Calculations on K (Cmcm) with DFT (r2SCAN) yield a 450 nm reflectance of 88 %, a 550 nm reflectance of 92 %, a 633 nm reflectance of 93 % and a 650 nm reflectance of 93 %.
Calculations on Rb6CaO4 (P63mc) with DFT (r2SCAN) yield a r2SCAN band gap without spin-orbit coupling of 2.03 eV.